monoclinic Sc4CBr4Cl in C2/m; r2SCAN+rVV10; formation energy from the elements: -1.70 eV per atom
monoclinic RbLiTlF5 in C2/c; r2SCAN; formation energy from the elements: -2.56 eV per atom
cubic ordered Cs0.25Rb0.75I in Pm-3m; r2SCAN+rVV10; formation energy from the elements: -1.72 eV per atom
triclinic C4H6N6O6 in P-1; r2SCAN+rVV10; formation energy from the elements: -0.28 eV per atom
tetragonal NbNi6Al in P4/mmm; r2SCAN; formation energy from the elements: -0.37 eV per atom
monoclinic Pt8Ga2Sb in C2/m; r2SCAN; formation energy from the elements: -0.36 eV per atom
hexagonal RuZn2Si in P63/mmc; r2SCAN; formation energy from the elements: -0.27 eV per atom
tetragonal Mg2Rh4InSn in P4/mmm; r2SCAN; formation energy from the elements: -0.66 eV per atom
monoclinic AlHBr4 in C2/c; r2SCAN+rVV10; formation energy from the elements: -0.86 eV per atom
Nd3NiGaSe7 in P63; r2SCAN; formation energy from the elements: -1.59 eV per atom
monoclinic Y4GeSbSe2 in P2/m; r2SCAN+rVV10; formation energy from the elements: -1.70 eV per atom
tetragonal Nb2MoSn in P42/mmc; r2SCAN; formation energy from the elements: -0.19 eV per atom
tetragonal Fe3Rh12Ga in P4/mmm; r2SCAN; formation energy from the elements: -0.15 eV per atom
orthorhombic C2H4Cl2 in Pnma; r2SCAN+rVV10; formation energy from the elements: -0.31 eV per atom
Y6Rh5Ga in Immm; r2SCAN; formation energy from the elements: -0.81 eV per atom
FrPu2F8 in C2/m; r2SCAN+U; formation energy from the elements: -3.88 eV per atom